DFT results

Calculations on a (11-20) slab of rhombohedral BaSrMgPd (R3m, rhombohedral) (6.9-Å-thick slab) with TASK yield a N(E) within ~0.2 eV of E_F of 0.631 states/eV per atom.
With HISS, we obtain for the (10-10) surface of YNb2B6 (P6/mmm) (18.8 Å film) a N(E) within ~0.2 eV of E_F of 0.170 states/eV per atom.
With r2SCAN, we obtain for a (001) slab of orthorhombic Ti6CrGa5 (Immm, orthorhombic) (6.0-Å-thick slab) (remark: doubtful) a N(E) within ~0.2 eV of E_F of 0.632 states/eV per atom, a spin polarisation near the Fermi level of 7.15 % and a largest on-site spin moment of 3.071 μB.
With MGGAC, we obtain for a (10-10) slab of rhombohedral CaMgAu2 (R-3m, rhombohedral) (9.4-Å-thick slab) a N(E) within ~0.2 eV of E_F of 0.398 states/eV per atom.
Calculations on a (110) slab of monoclinic Fe5O8 (C2/m, monoclinic) (14.3-Å-thick slab) with r2SCAN+rVV10 yield a N(E) within ~0.2 eV of E_F of 0.193 states/eV per atom, a spin polarisation near the Fermi level of -99.93 % and a largest on-site spin moment of 4.045 μB.
Calculations on a (110) slab of tetragonal Sr3Mg2 (P4/mmm, tetragonal) (11.8-Å-thick slab) with MS-PBEl yield a N(E) within ~0.2 eV of E_F of 1.048 states/eV per atom.
Calculations on a (110) slab of tetragonal GaSn2Sb (I-42d, tetragonal) (4.5-Å-thick slab) with HSE06 yield a N(E) within ~0.2 eV of E_F of 0.320 states/eV per atom.
With r2SCAN, we obtain for a (0001) slab of hexagonal CaAu3Zn3 (P6_3/m, hexagonal) (4.2-Å-thick slab) (remark: doubtful) a N(E) within ~0.2 eV of E_F of 0.219 states/eV per atom.
Calculations on a (11-20) slab of trigonal cobalt aluminide (P3m1, trigonal) (6.7-Å-thick slab) with HSE06 yield a N(E) within ~0.2 eV of E_F of 0.225 states/eV per atom, a spin polarisation near the Fermi level of 15.99 % and a largest on-site spin moment of 2.119 μB.
Calculations on a (110) film of Ir4Zn5 (about 11 Å thick ({100} on the underlying cubic axes), with Li for the outermost Zn) with r2SCAN yield a N(E) within ~0.2 eV of E_F of 0.936 states/eV per atom.
With HSE06, we obtain for a (100)-oriented slab of Sc2PdSi2 (~13 Å thick, indexed on the ordered crystal's axes, outermost Sc replaced by Lu) a N(E) within ~0.2 eV of E_F of 0.451 states/eV per atom.
With r2SCAN+SOC, we obtain for a (100) slab of tetragonal Hf4Rh3Zn (I4/mmm, tetragonal) (4.6-Å-thick slab) a N(E) within ~0.2 eV of E_F of 0.829 states/eV per atom.
Calculations on a (010) slab of orthorhombic V5Si (Cmmm, orthorhombic) (12.2-Å-thick slab) with optB88-vdW yield a N(E) within ~0.2 eV of E_F of 1.244 states/eV per atom.
Calculations on a (11-20) slab of trigonal SrIrCoO6 (P312, trigonal) (7.6-Å-thick slab) with LDA (remark: doubtful) yield a N(E) within ~0.2 eV of E_F of 0.403 states/eV per atom, a spin polarisation near the Fermi level of -18.14 % and a largest on-site spin moment of 1.475 μB.
With HISS, we obtain for a (010) slab of orthorhombic Y6Au5Sn (Cmmm, orthorhombic) (15.2-Å-thick slab) a N(E) within ~0.2 eV of E_F of 0.436 states/eV per atom.
With HISS, we obtain for trigonal Ir2In3 (P-3m1, trigonal) a N(E) within ~0.2 eV of E_F of 0.485 states/eV per atom.